DFT results

We ran r²SCAN on Sn$_{2}$Zn$_{2}$Ni$_{3}$ (R3m, no. 160) and found that its E$_{f}$ is -0.2 eV atom⁻¹.

We ran r²SCAN on AlMnAc$_{3}$S$_{7}$ (P6$_{3}$, no. 173) and found that its E$_{f}$ is -2.1 eV atom⁻¹.

In the lab, InAu (phase not stated) shows a formation enthalpy of -10.8 kcal/mol (298.15 K). When InAu (P6$_{3}$/mmc, no. 194) is calculated with r²SCAN, the E$_{f}$ is -0.3 eV atom⁻¹.

We ran r2SCAN+rVV10 on SrBa$_{2}$Na$_{4}$As$_{4}$ (Immm, no. 71) and found that its E$_{f}$ is -1.0 eV atom⁻¹.

When Sn$_{2}$PtCa$_{2}$ (C2/m, no. 12) is calculated with r²SCAN, the E$_{f}$ is -0.9 eV atom⁻¹.

When NiFe$_{2}$Hf$_{3}$ (P4/mmm, no. 123) is calculated with r²SCAN, the E$_{f}$ is -0.2 eV atom⁻¹.

We ran r²SCAN on Pm$_{2}$Pr$_{3}$CeN$_{6}$ (C2/m, no. 12) and found that its E$_{f}$ is -1.6 eV atom⁻¹.

When MgPtZn2 (Pnma) is calculated with r²SCAN, the E$_{f}$ is -0.5 eV atom⁻¹.

We ran r²SCAN on Ga$_{7}$Ba (C2/m, no. 12) and found that its E$_{f}$ is -0.2 eV atom⁻¹.

When CrInMnS$_{4}$ (Imma, no. 74) is calculated with r²SCAN, the E$_{f}$ is -1.0 eV atom⁻¹.

When NbScC$_{2}$ (P6$_{3}$/mmc, no. 194) is calculated with r²SCAN, the E$_{f}$ is -0.6 eV atom⁻¹.

When NbCr$_{2}$MnO$_{8}$ (Cmmm, no. 65) is calculated with r2SCAN+U, the E$_{f}$ is -2.3 eV atom⁻¹.